## single adatom of Pt at a step of type A (square microfacet) on Zn(0001)
r2SCAN+rVV10 results
remark: the adatom is metastable, as it's lower once it enters or rearranges the surface
d$_{NN}$(Zn) at the step foot: 2.47 Å
Bader atomic charge at the step foot: -0.84 e
magnitude of the Hirshfeld spin moment at the step's foot: 0.00 Bohr magnetons